First-principles data

| compound | symmetry | system | method | VBM depth below vacuum [eV] |
|---|---|---|---|---|
| copper(II) monofluorophosphate(010) surface | P1̄ | a half-occupied layer of O termination above CuO, F, P, O, a half-occupied layer of O and F, from the bulk band edges | hybrid DFT (HSE06) | 8.5 |
| Ba2 Cu2 O5(011) surface | Pna2₁ | Ba termination above O, from the bulk band edges | DFT (r2SCAN) | 3.8 |